Compound, Case, Method, Remark, Reaction threshold energy from thermochemistry at 0 K [eV]
the gas-phase dissociative ionization e⁻ + CrCp(CO)2(NO) → CrCp(CO)2⁺ + NO + 2 e⁻, -, PBE0-D3(BJ)//ωB97X-D3(BJ), not checked against measurements; the double hybrid and the other functionals disagree, 8.98
gas-phase dissociative ionization e⁻ + SiCl3(iPr-amd) → SiCl3 + iPr-amd⁺ (rearranged) + 2 e⁻, "iPr-amd: N,N'-diisopropylacetamidinato", PBE0-D3(BJ)//ωB97X-D3(BJ), not checked against measurements, 9.72
gas-phase dissociative electron attachment e⁻ + P(NH2)(OtBu)2 → P(NH2)(OtBu)⁻ + OtBu, -, ωB97M-V//ωB97X-D3(BJ), not checked against measurements, 3.38
electron-induced ion-pair dissociation of gaseous BCl₂(NC₄H₈) into the BCl₂⁻ anion and a rearranged NC₄H₈⁺ cation, ligand: pyrrolidino, PBE0-D3(BJ)//ωB97X-D3(BJ), not checked against measurements, 9.34
the gas-phase dissociative ionization e⁻ + GeMe2(NMe2) → GeMe2 + NMe2⁺ (rearranged) + 2 e⁻, -, PBE0-D3(BJ)//ωB97X-D3(BJ), not checked against measurements; a structure keeps a stray imaginary mode, 7.92
gas-phase dissociative electron attachment e⁻ + YH(NEtMe)2 → Y(NEtMe)2⁻ + H, -, PBE0-D3(BJ)//ωB97X-D3(BJ), not checked against measurements, 2.31
the gas-phase dissociative electron attachment e⁻ + VCp(OH) → V(OH) + Cp⁻, -, CCSD(T)//ωB97X-D3(BJ), not checked against measurements, 3.09
gas-phase dissociative electron attachment e⁻ + GeMe3(SMe) → GeMe3 + SMe⁻, -, CCSD(T)//ωB97X-D3(BJ), not checked against measurements, 1.63
gas-phase ion-pair formation e⁻ + V(vinyl)4 → V(vinyl)3⁺ (rearranged) + C2H3⁻ + e⁻, -, r2SCAN-D4//ωB97X-D3(BJ), not checked against measurements, 8.05
gas-phase dissociative electron attachment e⁻ + LaCl2(NHtBu) → LaCl2 + NHtBu⁻, -, ωB97M-V//ωB97X-D3(BJ), not checked against measurements, 3.36
gas-phase dissociative electron attachment e⁻ + FeCpEt(CO)2 → FeEt(CO)2 + Cp⁻, -, ωB97M-V//ωB97X-D3(BJ), not checked against measurements, 1.46
gas-phase dissociative ionization e⁻ + TiCl3(OEt) → TiCl2(OEt) + Cl⁺ + 2 e⁻, -, CCSD(T)//ωB97X-D3(BJ), not checked against measurements; some of this molecule's thresholds have a large triples correction, 17.02
gas-phase dissociative electron attachment e⁻ + Hf(OMe)4(PMe3) → Hf(OMe)3(PMe3) + OCH3⁻, -, B2GP-PLYP-D3(BJ)//ωB97X-D3(BJ), not checked against measurements, 3.61
gas-phase ion-pair formation e⁻ + InCl3(NHMe2) → InCl3⁻ + HNMe2⁺ + e⁻, -, CCSD(T)//ωB97X-D3(BJ), not checked against measurements, 7.45
gas-phase dissociative electron attachment e⁻ + S(NMe2)2 → S(NMe2)⁻ + NMe2, -, r2SCAN-D4//ωB97X-D3(BJ), not checked against measurements, 0.73
the gas-phase dissociative ionization e⁻ + SiCl2(NMe2)2 → SiCl2(NMe2) + NMe2⁺ (rearranged) + 2 e⁻, -, r2SCAN-D4//ωB97X-D3(BJ), not checked against measurements, 9.78
e⁻ + MoO₂Cl₂(OC4H8) → [MoO₂Cl(OC4H8)]⁺ + Cl⁻ + e⁻ in the gas phase, thf: tetrahydrofuran, PBE0-D3(BJ)//ωB97X-D3(BJ), not checked against measurements, 6.80
gas-phase dissociative ionization e⁻ + BCl2(OPh) → BCl(OPh) + Cl⁺ + 2 e⁻, -, CCSD(T)//ωB97X-D3(BJ), not checked against measurements, 18.03
e⁻ + PtF(acac) → PtF⁻ + acac DEA reaction of the free molecule, acac: acetylacetonato, ωB97M-V//ωB97X-D3(BJ), not checked against measurements, 1.55
the gas-phase dissociative ionization e⁻ + MnCp(CO)2(NCMe) → Mn(CO)2(NCMe) + Cp⁺ + 2 e⁻, NCMe: acetonitrile, r2SCAN-D4//ωB97X-D3(BJ), not checked against measurements; the double hybrid and the other functionals disagree, 12.28
the gas-phase ion-pair formation e⁻ + Co(EtCp)F → CoF⁻ + EtCp⁺ + e⁻, -, r2SCAN-D4//ωB97X-D3(BJ), not checked against measurements; a ground state's spin is unsure, 9.76
gas-phase dissociative ionization e⁻ + Fe(dmbd)(CO)3 → Fe(CO)3 + dmbd⁺ + 2 e⁻, "dmbd: 2,3-dimethylbutadiene", PBE0-D3(BJ)//ωB97X-D3(BJ), not checked against measurements; the double hybrid and the other functionals disagree, 10.64
gas-phase ion-pair formation e⁻ + SeMe(NHtBu) → SeMe⁻ + NHtBu⁺ (rearranged) + e⁻, -, r2SCAN-D4//ωB97X-D3(BJ), not checked against measurements, 5.49
gas-phase dissociative ionization e⁻ + NbO(OH)(OiPr)2 → NbO(OiPr)2⁺ + OH + 2 e⁻, -, r2SCAN-D4//ωB97X-D3(BJ), not checked against measurements, 11.81
gas-phase dissociative electron attachment e⁻ + AlCl2(hmds) → AlCl(hmds) + Cl⁻, hmds: bis(trimethylsilyl)amido, B2GP-PLYP-D3(BJ)//ωB97X-D3(BJ), not checked against measurements, 1.60
gas-phase dissociative ionization e⁻ + Zr(NMe2)3(OSiH3) → Zr(NMe2)3 + SiH3O⁺ (rearranged) + 2 e⁻, -, r2SCAN-D4//ωB97X-D3(BJ), not checked against measurements, 12.03
gas-phase dissociative ionization e⁻ + LaCl2(NHtBu) → LaCl2 + NHtBu⁺ (rearranged) + 2 e⁻, -, r2SCAN-D4//ωB97X-D3(BJ), not checked against measurements, 8.81
gas-phase dissociative ionization e⁻ + Nb(tBu)Cl4 → Nb(tBu)Cl3⁺ + Cl + 2 e⁻, -, PBE0-D3(BJ)//ωB97X-D3(BJ), not checked against measurements, 9.91
gas-phase dissociative ionization e⁻ + MnCp(CO)2(N2) → Mn(CO)2(N2) + Cp⁺ + 2 e⁻, -, r2SCAN-D4//ωB97X-D3(BJ), the double hybrid and the other functionals disagree, 12.61
gas-phase ion-pair formation e⁻ + TiCl2(NMe2)2 → TiCl2(NMe2)⁻ + NMe2⁺ (rearranged) + e⁻, -, r2SCAN-D4//ωB97X-D3(BJ), not checked against measurements, 8.20
the gas-phase dissociative ionization e⁻ + SiCl2(OSiMe3) → SiCl2⁺ + OSiMe3 + 2 e⁻, -, CCSD(T)//ωB97X-D3(BJ), not checked against measurements, 13.57
dissociative electron attachment to gas-phase ZrF₄(PH₃) giving ZrF₃(PH₃)⁻ (a weakly bound complex of fragments) + F, -, CCSD(T)//ωB97X-D3(BJ), not checked against measurements, 5.90